Calculations on cubic ZnLiSb in #216 with HSE06 hybrid DFT yield a theoretical Eg (direct) of 1.60 eV.